Computed values

formula & system & functional & remark & result \\
\hline
amorphous InGaZnO$_4$ cooled from the melt at 270 K/ps & O atom (bonded to 3 In and 1 Ga; 3.62 Å from the defect) at an O vacancy (charge +2; the missing O was bonded to 1 In, 1 Ga and 2 Zn; nearest metals In at 2.2 Å, Ga at 2.4 Å, Zn at 2.4 Å, Zn at 2.5 Å and In at 3.6 Å) & HSE06 on r2SCAN geometries & such values missed their lab check; a learned potential made the glass & nuclear quadrupole coupling constant C_Q of ¹⁷O 2.70 MHz \\
amorphous oxide with a metal composition of In:Ga:Zn = 3:1:2 & O atom (bonded to 1 In, 1 Ga and 1 Zn at 1.83 to 2.21 Å), defect-free, quenched sample 1 & r²SCAN & such values missed their lab check; a learned potential made the glass & nuclear quadrupole coupling constant C_Q of ¹⁷O 3.08 MHz; quadrupolar asymmetry 0.52 \\
amorphous In-Ga oxide (In:Ga = 3:1) & O atom (neighbours Ga at 1.86 Å (which has 4 O), In at 2.16 Å (5 O), In at 2.26 Å (6 O); 2.71 Å from the defect) at an O vacancy holding one H (charge -1; as H on metal; the missing O was bonded to 2 In and 2 Ga; nearest metals Ga at 2.0 Å, In at 2.2 Å, In at 2.4 Å, Ga at 2.5 Å and Ga at 3.3 Å) & HSE06 on r2SCAN geometries & such values missed their lab check; a learned potential made the glass; it may ionize in a larger cell; metals trap two of the electrons, and in HSE06 such forms are almost never as stable as charge +1; includes a lasting rearrangement of the glass & nuclear quadrupole coupling constant C_Q of ¹⁷O 4.09 MHz; quadrupolar asymmetry 0.19 \\
amorphous ternary oxide containing indium and zinc in a mole ratio of 1 to 3 & O atom (bonded to 1 In and 3 Zn; 3.99 Å from the defect) at interstitial H (charge -1; as H on metal; nearest metals Zn at 1.7 Å, Zn at 1.7 Å, In at 2.6 Å, Zn at 2.8 Å and Zn at 3.0 Å) & HSE06 on r2SCAN geometries & such values missed their lab check; a learned potential made the glass; usually not the lowest form at this charge; includes a lasting rearrangement of the glass & nuclear quadrupole coupling constant C_Q of ¹⁷O -1.39 MHz \\
amorphous oxide with a metal composition of In:Ga:Zn = 1:3:2 & O atom (bonded to 2 Ga and 1 Zn; 3.15 Å from the defect) at an O vacancy (charge +2; the missing O was bonded to 2 In and 1 Zn; nearest metals In at 2.2 Å, In at 2.5 Å, Zn at 2.7 Å, Ga at 3.4 Å and Ga at 3.5 Å) & LAK on r2SCAN geometries & such values missed their lab check; a learned potential made the glass; includes a lasting rearrangement of the glass & nuclear quadrupole coupling constant C_Q of ¹⁷O -4.61 MHz \\
amorphous ternary oxide containing indium and zinc in a mole ratio of 1 to 2 & O atom (bonded to 1 In and 3 Zn; 3.02 Å from the defect) at interstitial H (charge -1; as H on metal; nearest metals Zn at 1.6 Å, In at 2.0 Å, Zn at 2.3 Å, Zn at 2.8 Å and In at 3.3 Å) & r²SCAN & such values missed their lab check; a learned potential made the glass; usually not the lowest form at this charge & nuclear quadrupole coupling constant C_Q of ¹⁷O -2.40 MHz; quadrupolar asymmetry 0.74 \\
amorphous Ga-Zn oxide (Ga:Zn = 5:1) & O atom (bonded to 3 Ga; 2.65 Å from the defect) at an O vacancy (charge +2; the missing O was bonded to 3 Ga and 1 Zn; nearest metals Ga at 1.9 Å, Zn at 2.4 Å, Ga at 2.4 Å, Ga at 2.5 Å and Ga at 3.2 Å) & r²SCAN & such values missed their lab check; a learned potential made the glass & nuclear quadrupole coupling constant C_Q of ¹⁷O 6.19 MHz; quadrupolar asymmetry 0.65 \\
amorphous oxide with a metal composition of In:Ga:Zn = 1:3:6 & O atom (bonded to 1 Ga and 3 Zn; 3.94 Å from the defect) at interstitial H (charge -1; as a hydroxyl; nearest metals Zn at 2.4 Å, Zn at 2.5 Å, Zn at 2.6 Å, Ga at 2.6 Å and Zn at 3.0 Å) & LAK on r2SCAN geometries & such values missed their lab check; a learned potential made the glass; metals trap two of the electrons, and in HSE06 such forms are almost never as stable as charge +1; includes a lasting rearrangement of the glass & nuclear quadrupole coupling constant C_Q of ¹⁷O 1.44 MHz \\
amorphous ternary oxide containing gallium and zinc in a mole ratio of 1 to 2 & O atom (bonded to 4 Zn; 2.78 Å from the defect) at interstitial H (charge -1; as H on metal; nearest metals Zn at 1.7 Å, Zn at 1.7 Å, Zn at 2.8 Å, Ga at 2.8 Å and Zn at 3.1 Å) & LAK on r2SCAN geometries & such values missed their lab check; a learned potential made the glass; usually not the lowest form at this charge & nuclear quadrupole coupling constant C_Q of ¹⁷O 2.81 MHz \\
amorphous oxide with a metal composition of In:Ga:Zn = 5:1:6 & O atom (bonded to 1 In and 3 Zn; 3.18 Å from the defect) at an O vacancy (charge +2; the missing O was bonded to 2 In and 2 Zn; nearest metals Zn at 1.9 Å, In at 2.2 Å, In at 2.3 Å, Zn at 2.6 Å and Ga at 3.2 Å) & HSE06 on r2SCAN geometries & such values missed their lab check; a learned potential made the glass; the sign means little, as η is near 1 & nuclear quadrupole coupling constant C_Q of ¹⁷O -3.06 MHz \\